crystal & space group & functional & energy of formation [eV per atom] & observed \\
\hline
orthorhombic AlAgLi4As2Se & Cccm & HSE06 & -0.84 & - \\
monoclinic Al3GaLi4O8 & C2 & r²SCAN & -2.77 & - \\
CsRb3V4F12 & P63/mmc & r²SCAN+U & -3.06 & - \\
zinc-blende AlP & F-43m & r²SCAN+rVV10 & -0.73 & formation enthalpy -39.8 kcal/mol (298 K) \\
hexagonal Ta3KSi6N12 & P-62m & r²SCAN & -1.22 & - \\
tetragonal AlGa2As3 & I-4m2 & r²SCAN+rVV10 & -0.49 & - \\
triclinic CmHf6TaO16 & P1 & r²SCAN & -3.66 & - \\
orthorhombic VP2O7 & P212121 & r²SCAN & -2.40 & - \\
hexagonal Sn3V2Zr3N & P63/mcm & r²SCAN & -0.81 & - \\
triclinic SrLi3SiO3N & P-1 & r²SCAN & -2.21 & - \\
tetragonal Mg23Sc8La & P4/mmm & r²SCAN & -0.03 & - \\
Ta2NbAl3B12 & P6/mmm & r²SCAN & -0.39 & - \\
Sc2HfO5 & P-1 & r²SCAN & -3.81 & - \\
Pb2ThO4 & I4/mmm & r²SCAN+rVV10 & -2.51 & - \\
trigonal GaCo2Ge2 & P-3m1 & r²SCAN & -0.07 & - \\
tetragonal Bi2CaO6 & I4/m & r²SCAN & -1.39 & - \\
monoclinic InMg4SbTe4 & P21 & HSE06 & -0.83 & - \\
cubic CaB6 & Pm-3m & r²SCAN+rVV10 & -0.47 & formation enthalpy -28.6 kcal/mol (298 K) \\
rhombohedral Zr2ScC2O2 & R-3m & r²SCAN & -1.84 & - \\
orthorhombic GaCsCl4 & Pnma & r²SCAN+rVV10 & -1.85 & - \\
hexagonal Ga2PtCa6 & P-62m & r²SCAN & -0.50 & - \\
hexagonal In5Ni3Rb3 & P-6m2 & r²SCAN+rVV10 & -0.17 & - \\
orthorhombic In4MgON4 & Cmc21 & r²SCAN+rVV10 & -0.64 & - \\
monoclinic Ta3CsTe3 & P21/m & r²SCAN+rVV10 & -0.56 & - \\